First-principles data

Formula & System & Theory & Remark & Energy of the initial state relative to the neutral dangling bond alone, H2 in the gas and a hole at the valence edge of 4H-SiC [eV] \\
\hline
a Si dangling bond (backed by three C) near the interface of Al2O3 on 4H-SiC(0001) & 0.9 Å into the 4H-SiC from interface 1, the Si face, (0001), of 4H-SiC against Al2O3, total charge +1, reaction: among the atoms of Si-H + H in a bond of the channel, a step that breaks C-H, Si-H and Al-O and forms O-H & HISS & one path at one site in one model; an end point may not be fully relaxed; not checked against measurements & -1.53 \\
threefold-coordinated C atom (Si_3≡C•) near the interface of SiO2 on polar 4H-SiC faces & 0.8 Å into the 4H-SiC from interface 2, the C face, (000-1), of 4H-SiC against SiO2, total charge +1, reaction: C-H + H in a bond of the channel → bare C + H2 & HISS & one path at one site in one model; an end point may not be fully relaxed; the path dips below its start; the same calculation in HSE06 missed its lab check & -1.83 \\